DFT results

We ran TPSS on rhombohedral ZrTaCN (R-3m, No. 166) (in the unit cell of TaNbCN) and found that its density of states N(E) averaged over approximately EF ± 0.2 eV is 0.268 states/eV per atom.

We ran PBEsol on trigonal Al3PtNi2 (P3m1, No. 156) (+0.5% biaxial strain parallel to (10-10)) and found that its density of states N(E) averaged over approximately EF ± 0.2 eV is 0.502 states/eV per atom, its strain energy per atom is 0.445 meV per atom and its half-trace of the in-plane stress tensor (compression negative) is 1.194 GPa.

When TaMo6 (R-3m) is calculated with HISS, the density of states N(E) averaged over approximately EF ± 0.2 eV is 0.368 states/eV per atom and the ΔE relative to I4/mmm is 18.54 meV per atom.

We ran MS-B86bl on LaRu3B2 (P6/mmm) and found that its density of states N(E) averaged over approximately EF ± 0.2 eV is 0.687 states/eV per atom.

In the lab, Au (Fm-3m) shows a shear modulus of 28 GPa (hard), a Poisson's ratio of 0.44 (annealed) and a longitudinal speed of sound of 3240 m/s (293 K, hard-drawn). In the lab, Au (fcc, Fm-3m) shows a Young's modulus of 81 GPa. When orthorhombic gold (Cmcm, No. 63) is calculated with r2SCAN, the density of states N(E) averaged over approximately EF ± 0.2 eV is 0.278 states/eV per atom, the average Fermi velocity is 13.65 10⁵ m/s, the isotropic shear modulus μ (Hill approximation) is 22.02 GPa, the VRH Young's modulus is 62.99 GPa, the Poisson's ratio (Hill) is 0.430 and the polycrystalline longitudinal elastic wave velocity vl is 3.108 km s⁻¹.

When orthorhombic Pd3Sr2O5 (Cmmm, No. 65) (at a pressure of 15 GPa) is calculated with r2SCAN (remark: doubtful), the density of states N(E) averaged over approximately EF ± 0.2 eV is 0.492 states/eV per atom.

We ran HSE12s+SOC on ZrPtAl (P-62m) (remark: doubtful: the average over energy may be far from the value at the Fermi level itself, and can even change the other way) and found that its density of states N(E) averaged over approximately EF ± 0.2 eV is 0.509 states/eV per atom.

We ran PBEsol on orthorhombic CuPTe3 (Cmc21, No. 36) and found that its density of states N(E) averaged over approximately EF ± 0.2 eV is 0.183 states/eV per atom.

When trigonal TaTi5SiC3 (P3m1, No. 156) is calculated with revTPSS, the density of states N(E) averaged over approximately EF ± 0.2 eV is 0.674 states/eV per atom.

We ran MS2 on ZrMoN2 (R-3m) and found that its density of states N(E) averaged over approximately EF ± 0.2 eV is 0.511 states/eV per atom and its average Fermi velocity is 4.780 10⁵ m/s.

We ran PBEsol on tetragonal Fe2LaC2 (I4/mmm, No. 139) and found that its density of states N(E) averaged over approximately EF ± 0.2 eV is 0.680 states/eV per atom, its isotropic shear modulus μ (Hill approximation) is 90.86 GPa, its VRH Young's modulus is 231.4 GPa, its c11 is 313.6 GPa, its c12 is 96.02 GPa and its c13 is 118.4 GPa.

We ran PBEsol on Lu3PBi2 (P-3m1) (-1.5% biaxial strain in the (0001) plane) and found that its density of states N(E) averaged over approximately EF ± 0.2 eV is 0.271 states/eV per atom, its strain energy per atom is 3.731 meV per atom and its half-trace of the in-plane stress tensor (compression negative) is -1.498 GPa.

We ran PBEsol on rhombohedral Zn4Co3 (R-3m, No. 166) (in the unit cell of Ir3Zn4) (remark: doubtful: a control may not isolate what it is meant to, or may not be quite as described) and found that its density of states N(E) averaged over approximately EF ± 0.2 eV is 1.479 states/eV per atom, its spin polarisation near the Fermi level is -65.97 %, its c11 is 92.34 GPa, its c12 is 60.41 GPa, its c13 is 24.44 GPa and its c33 is 90.62 GPa.

When orthorhombic PbSiC2 (Pmm2, No. 25) (at a pressure of 2 GPa) is calculated with LDA, the density of states N(E) averaged over approximately EF ± 0.2 eV is 0.328 states/eV per atom.

We ran MS-PBEl on Ni4Al (I4/m) and found that its density of states N(E) averaged over approximately EF ± 0.2 eV is 1.429 states/eV per atom.

We ran HSE06 on orthorhombic Mo3Nb (Immm, No. 71) and found that its density of states N(E) averaged over approximately EF ± 0.2 eV is 0.382 states/eV per atom.

We ran PBEsol on tetragonal Al2Fe5Cr (I4/mmm, No. 139) (-2.4% uniaxial deformation along [001]) and found that its density of states N(E) averaged over approximately EF ± 0.2 eV is 0.866 states/eV per atom, its spin polarisation near the Fermi level is 40.31 %, its maximum local spin moment is 2.240 Bohr magnetons, its MAE per atom (> 0 for easy axis) is -0.008 meV per atom, its uniaxial magnetocrystalline anisotropy constant Ku (positive for easy axis) is -0.118 MJ/m³ and its mL (most magnetic element) is 0.020 Bohr magnetons.

We ran GFN1-xTB (tight binding) on trigonal MoTiNbS6 (P3m1, No. 156) (under biaxial strain of +2% in the (0001) plane, other dimensions fixed) (remark: doubtful: it relaxed to a cell whose proportions differ from the given one's by over 8%) and found that its density of states N(E) averaged over approximately EF ± 0.2 eV is 0.731 states/eV per atom, its strain energy per atom is 7.490 meV per atom and its half-trace of the in-plane stress tensor (compression negative) is 3.240 GPa.

When Sc2Ir3PdSi4 (P-4m2) is calculated with HSEsol, the density of states N(E) averaged over approximately EF ± 0.2 eV is 0.285 states/eV per atom.

We ran PBEsol on tetragonal ZnPd2Co (P4mm, No. 99) and found that its density of states N(E) averaged over approximately EF ± 0.2 eV is 0.794 states/eV per atom, its average Fermi velocity is 3.123 10⁵ m/s, its spin polarisation near the Fermi level is -52.84 % and its maximum local spin moment is 1.652 Bohr magnetons.

We ran optB88-vdW on rhombohedral platinum (R-3m, No. 166) (-1% biaxial strain parallel to (0001)) and found that its density of states N(E) averaged over approximately EF ± 0.2 eV is 1.683 states/eV per atom and its average Fermi velocity is 3.902 10⁵ m/s.

We ran r2SCAN on tetragonal GaZn2Cu5 (I4/mmm, No. 139) (uniaxial [110] strain of +3.6%, laterally clamped) and found that its density of states N(E) averaged over approximately EF ± 0.2 eV is 0.277 states/eV per atom, its strain energy per atom is 8.947 meV per atom and its uniaxial normal stress (compression negative) is 6.327 GPa.

We ran r2SCAN on cubic RuW2Ta (Fm-3m, No. 225) and found that its density of states N(E) averaged over approximately EF ± 0.2 eV is 0.769 states/eV per atom and its average Fermi velocity is 3.861 10⁵ m/s.

We ran MGGAC on hexagonal Zn2PtGe (P63/mmc, No. 194) and found that its density of states N(E) averaged over approximately EF ± 0.2 eV is 0.179 states/eV per atom.